With DFT-r2SCAN, we obtain for the a-La0.7Al0.3O1.5/4H-SiC insulator-semiconductor interface (remark: a learned potential made the glass) a ρ (insulator) of 5.406 g/cc and an ε∞ of the gate dielectric of 3.782.
With r²SCAN+rVV10 with HSE06 band edges, we obtain for a ZnSe(110) (F-43m)/Cs2HgO2(110) (I4/mmm) stack an Ev(ZnSe) - Ev(Cs2HgO2) of 1.09 eV and an Ec(ZnSe) - Ec(Cs2HgO2) of 0.02 eV.
With r²SCAN+rVV10, we obtain for BaCu2O2(001) (I41/amd) with a TmAu(100) (Pm-3m) overlayer a shortest interfacial contact distance of 2.06 angstrom and an interfacial dipole of 1.18 eV.
With r²SCAN+rVV10, we obtain for Nb(100) (Im-3m) with a ThP(100) (Fm-3m) overlayer a work of separation W_sep of 2.60 J/m², a shortest interfacial contact distance of 2.55 angstrom and a Φ(ThP) − Φ(Nb) of -0.79 eV.
Calculations on Cu as an interstitial at the interface of In0.5Ga0.5As on InP(001) (1.43×10¹⁴ per cm²) with DFT-r2SCAN yield a segregation energy from bulk InP of -0.03 eV, a segregation energy from bulk In0.5Ga0.5As of 0.01 eV and an energy change on moving the impurity from the interior of InP to the interior of In0.5Ga0.5As of -0.04 eV.
With r²SCAN+rVV10, we obtain for Ba(110) on a Sr-terminated orthorhombic perovskite-type SrHfO3(010) substrate (remark: this method failed a lab check: a work of adhesion's change between two substrates) a work of separation W_sep of 0.89 J/m², a work of adhesion (limited to the metal's work of cohesion) of 0.80 J/m² and a Young contact angle θY of 0 deg.
Calculations on BaNbO3(100) (Pm-3m) with a Ti2AlC(0001) (P63/mmc) overlayer with r²SCAN+rVV10 yield a work of separation W_sep of 2.69 J/m², a shortest interfacial contact distance of 2.08 angstrom and a Φ(Ti2AlC) − Φ(BaNbO3) of 2.40 eV.
Calculations on GaBO3(10-14) (R-3c) with a MgAg(100) (Pm-3m) overlayer with r²SCAN+rVV10 (remark: this method failed a lab check: work of separation) yield a work of separation W_sep of 1.38 J/m².
Calculations on a ZrS2(0001) (P-3m1)/ZnSiO3(110) (C2/c) stack with r²SCAN+rVV10 with HSE06 band edges yield an Ev(ZrS2) - Ev(ZnSiO3) of 2.32 eV and an Ec(ZrS2) - Ec(ZnSiO3) of -1.56 eV.
Calculations on Au(001) on MoB(110) (α-MoB structure) with r²SCAN+rVV10 yield a work of separation W_sep of 2.66 J/m², a work of adhesion (limited to the metal's work of cohesion) of 2.66 J/m², a Young contact angle θY of 25 deg and an interface distance d_int of 1.80 angstrom.
With r²SCAN+rVV10, we obtain for ZrO2(100) (Pca21) with a ZrB12(100) (Fm-3m) overlayer a shortest interfacial contact distance of 1.43 angstrom and an interfacial dipole of -0.08 eV.
With HSE06 + SOC, we obtain for the In0.1875Al0.8125As0.4375P0.5625/In0.1875Al0.3125Ga0.5P heterojunction on a (001) AlAs0.375P0.625 substrate an Ec(In0.1875Al0.3125Ga0.5P) - Ec(In0.1875Al0.8125As0.4375P0.5625) of 0.189 eV, an Ev(In0.1875Al0.8125As0.4375P0.5625) - Ev(In0.1875Al0.3125Ga0.5P) of 0.047 eV, a calculated Eg(In0.1875Al0.8125As0.4375P0.5625) of 1.945 eV and a calculated Eg(In0.1875Al0.3125Ga0.5P) of 2.181 eV.
Calculations on bismuth replacing silicon at the interface between WSi2(110) and Si(111) (impurity sheet density 1.95×10¹⁴ cm⁻²) with DFT-HSE06 (remark: the contact is strongly strained; a lone dopant may differ; an idealized interface; the same calculation in r2SCAN failed its lab check) yield an energy with respect to the main interfacial site when replacing Si in the silicon interior of 1.04 eV, a dopant energy on the Si lattice site in the third Si atomic layer from the interface, relative to the primary interface site of 0.35 eV, a site energy when replacing a host atom in the second silicon atomic layer, with the main interface site taken as zero of 0.20 eV, an energy with respect to the main interfacial site when replacing Si in the first atomic layer of silicon of 0.00 eV and a ΔE (substituting for Si in bulk WSi2, relative to the main interface site) of 4.46 eV.
Calculations on Pnma ScAlO3(100) on P-4m2 AlGaAs2(100) [zincblende (110)] with r²SCAN+rVV10 yield a work of separation W_sep of 0.78 J/m², a shortest interfacial contact distance of 1.81 angstrom and an interfacial dipole of -1.26 eV.
Calculations on the Hf5Si3–diamond(111) interface with r²SCAN with HSE06 band edges (remark: this method failed its lab check) yield an n-type barrier height of 4.14 eV and a p-type barrier height of 1.16 eV.
With DFT-HSE06, we obtain for InAs [F-43m] (remark: a coarse k-mesh leaves it low) an optical dielectric constant of 10.7. As measured, it has an electronic permittivity of 11.8 (single crystal, low-frequency limit of interband (electronic) response).